B3N2P in Imm2 (-0.8% uniaxial strain parallel to [100]) was studied in DFT-r2SCAN, where its a equals 2.765 Å, its b-axis lattice constant equals 8.424 Å, its c lattice constant equals 3.954 Å, its density equals 3.296 g/cm^3, its avg. NN distance rNN equals 1.644 Å and its shortest N–neighbor distance in the first coordination shell equals 1.598 Å.